Simulation summary

formula & system & functional & minimum adsorbate–surface O–Ir distance [Å] & maximum O-C bond length within the adsorbate [Å] & d(C–H) in the adsorbate [Å] & d(O–H) in the adsorbate [Å] \\
\hline
HCOOH adsorbed on the Ir(211) surface precovered with 9.1 × 10^14 CO/cm² & surface cell area 1.09 nm² & rev-vdW-DF2 & 2.25 & 1.30 & 1.10 & 0.99 \\